With PBEsol, we obtain for Si$_2$CN$_4$ (space group Aea2) (-1.2% (001) biaxial strain) an energy relative to the unstrained cell of 4.983 meV/atom and a mean in-plane stress, positive in tension of -4.561 GPa.

Calculations on BiSbS$_3$ (space group C2) (+1.2% (100) biaxial strain) with CHGNet 0.3.0 (machine-learned potential) (remark: doubtful: it relaxed to a cell whose proportions differ from the given one's by over 8%) yield an energy relative to the unstrained cell of 0.896 meV/atom and a mean in-plane stress, positive in tension of 0.199 GPa.

With PET-OMAD-S+D3(BJ) (machine-learned potential), we obtain for Bi$_8$Te$_9$ (space group R$\bar{3}$m) ((0001) plane strained biaxially by +2%, remaining dimensions unchanged) an energy relative to the unstrained cell of 6.769 meV/atom and a mean in-plane stress, positive in tension of 1.624 GPa.

With non-SCC DFTB (tight binding), we obtain for beta-quartz SiO$_2$ (ε_[1$\bar{1}$00] = -1.2%, uniaxial) an energy relative to the unstrained cell of 0.713 meV/atom and a uniaxial stress, positive in tension of -1.450 GPa.

With MACE-MPA-0 (machine-learned potential), we obtain for Co$_9$S$_8$ (space group Fm$\bar{3}$m) (+1.5% (001) biaxial strain) an energy relative to the unstrained cell of 4.319 meV/atom and a mean in-plane stress, positive in tension of 3.269 GPa.

Calculations on Zr$_2$SiGeO$_8$ (space group Pmmm) (-1.5% (010) biaxial strain) with rigid-ion Morse (force field) yield an energy relative to the unstrained cell of 10.86 meV/atom and a mean in-plane stress, positive in tension of -10.93 GPa.

Calculations on Cd$_2$WMoO$_8$ (space group P2) (ε_[001] = -2.4%, uniaxial) with MACE-MPA-0 (machine-learned potential) yield an energy relative to the unstrained cell of 3.149 meV/atom and a uniaxial stress, positive in tension of -3.089 GPa.

With PBE, we obtain for a 2D form of MoSe$_2$ (in-plane uniaxial ε = +0.5%, ⊥ shortest lattice translation) an energy relative to the unstrained cell of 0.253 meV/atom and a uniaxial stress, positive in tension of 0.501 N/m.

Calculations on Ba$_2$ZrSnO$_6$ (space group Fm$\bar{3}$m) (-1% (001) biaxial strain) with PET-OMat-S (machine-learned potential) yield an energy relative to the unstrained cell of 2.802 meV/atom and a mean in-plane stress, positive in tension of -3.056 GPa.

Calculations on hcp Zr (-1.5% (10$\bar{1}$0) biaxial strain) with PET-OMat-S (machine-learned potential) yield an energy relative to the unstrained cell of 4.134 meV/atom and a mean in-plane stress, positive in tension of -1.884 GPa.

With MS2, we obtain for SnSi$_3$ (space group P3m1) (ε_[11$\bar{2}$0] = +0.8%, uniaxial) (remark: doubtful: it includes the strain energy of another functional's geometry) an energy relative to the unstrained cell of -0.123 meV/atom.

With GFN1-xTB (tight binding), we obtain for InGa$_2$N$_3$ (space group P3m1) (under +6.75% shear between [11$\bar{2}$0] and [0001]) an energy relative to the unstrained cell of 6.662 meV/atom and a shear stress of 2.214 GPa.

Calculations on CaAg (space group Cmcm) (-0.5% (001) biaxial strain) with MACE-MPA-0 (machine-learned potential) yield an energy relative to the unstrained cell of 0.162 meV/atom and a mean in-plane stress, positive in tension of -0.193 GPa.

With SevenNet-0 (machine-learned potential), we obtain for Al$_4$P$_2$AsSb (space group Pmm2) (+3% strain along [001], no Poisson relaxation) an energy relative to the unstrained cell of 7.180 meV/atom and a uniaxial stress, positive in tension of 3.241 GPa.

With PBEsol, we obtain for HfGeO$_4$ (space group Cmmm) (-2.4% (010) biaxial strain) an energy relative to the unstrained cell of 29.23 meV/atom and a mean in-plane stress, positive in tension of -18.39 GPa.

With PBE+D3(BJ), we obtain for BiTeCl (space group P6$_3$mc) ((0001) plane strained biaxially by +2%, remaining dimensions unchanged) an energy relative to the unstrained cell of 5.149 meV/atom and a mean in-plane stress, positive in tension of 1.286 GPa.

Calculations on Mn$_3$Co$_6$Ga$_2$Sn (space group P$\bar{3}$m1) (ε_[0001] = -3.6%, uniaxial) with PBEsol (remark: doubtful) yield an energy relative to the unstrained cell of 18.25 meV/atom.

Calculations on GaAl$_3$S$_6$ (space group R3) ((0001) plane strained biaxially by +1.6%, remaining dimensions unchanged) with PET-OMat-S (machine-learned potential) yield an energy relative to the unstrained cell of 6.217 meV/atom and a mean in-plane stress, positive in tension of 3.374 GPa.

With PBE, we obtain for RuB$_4$ (space group Pnnm) (ε_[100] = -2.4%, uniaxial) an energy relative to the unstrained cell of 3.795 meV/atom and a uniaxial stress, positive in tension of -6.583 GPa.

With SevenNet-0 (machine-learned potential), we obtain for CsCl-type VMn (under +3.6% shear between [001] and [110]) an energy relative to the unstrained cell of -0.442 meV/atom and a shear stress of -0.366 GPa.

Calculations on δ1-MoN (-3% (10$\bar{1}$0) biaxial strain) with SevenNet-0 (machine-learned potential) yield an energy relative to the unstrained cell of 27.56 meV/atom and a mean in-plane stress, positive in tension of -14.08 GPa.

Calculations on Fe$_4$Co (space group Fmmm) (under +4.5% shear between [100] and [010]) with PET-OMat-S (machine-learned potential) yield an energy relative to the unstrained cell of 7.699 meV/atom and a shear stress of 4.800 GPa.

With PBE, we obtain for CuGaSSe (space group Pmm2) (+1% (001) biaxial strain) an energy relative to the unstrained cell of 1.037 meV/atom and a mean in-plane stress, positive in tension of 0.822 GPa.

With Tersoff (force field), we obtain for Ge$_3$Si (space group P3m1) (-1.5% (0001) biaxial strain) an energy relative to the unstrained cell of 6.104 meV/atom and a mean in-plane stress, positive in tension of -3.032 GPa.

Calculations on Si$_2$CGe (space group P$\bar{4}$m2) (ε_[110] = -1%, uniaxial) with PBEsol yield an energy relative to the unstrained cell of 0.862 meV/atom and a uniaxial stress, positive in tension of -1.520 GPa.

With PET-MAD-S 1.6 (machine-learned potential), we obtain for CaSO$_4$ (space group F$\bar{4}$3m) (ε_[111] = -1%, uniaxial) an energy relative to the unstrained cell of 0.062 meV/atom and a uniaxial stress, positive in tension of -0.133 GPa.

Calculations on CsCl-type NiAl (+0.5% (001) biaxial strain) with MEAM (force field) yield an energy relative to the unstrained cell of 0.236 meV/atom and a mean in-plane stress, positive in tension of 0.569 GPa.

With PBE+D3(BJ), we obtain for AlBN$_2$ (space group Imm2) (ε_[010] = +1.6%, uniaxial) an energy relative to the unstrained cell of 0.259 meV/atom and a uniaxial stress, positive in tension of 0.533 GPa.

Calculations on chalcopyrite CuGaSe$_2$ ((001) plane strained biaxially by +3%, remaining dimensions unchanged) with PBE yield an energy relative to the unstrained cell of 15.50 meV/atom and a mean in-plane stress, positive in tension of 3.424 GPa.

With MACE-MPA-0 (machine-learned potential), we obtain for MgAl2 (space group Fd-3m) (+1.5% biaxial strain in the (001) plane, other dimensions held) an energy relative to the unstrained cell of 3.413 meV/atom and a mean in-plane stress, positive in tension of 1.861 GPa.

Calculations on Mg2CdZnO4 (space group P4/mmm) (-1% biaxial strain in the (110) plane) with PBE yield an energy relative to the unstrained cell of 1.908 meV/atom and a mean in-plane stress, positive in tension of -2.769 GPa.

With LDA, we obtain for SnGe3Se2Te2 (space group Pm) (-3% biaxial strain in the (001) plane, other dimensions held) an energy relative to the unstrained cell of 19.80 meV/atom and a mean in-plane stress, positive in tension of -4.449 GPa.